[r²SCAN] D022 HfAl3: formation energy from the elements = -0.43 eV/atom
[r²SCAN] CdBeSe2 (I-42d): formation energy from the elements = -0.82 eV/atom
[r²SCAN] hexagonal WSi2 (P6222): formation energy from the elements = -0.23 eV/atom [experimental value: WSi2 (tetragonal, I4/mmm): formation enthalpy -22.4 kcal/mol, or -0.324 eV/atom]
[r²SCAN] ZnTi5N6 (C2/m): formation energy from the elements = -1.61 eV/atom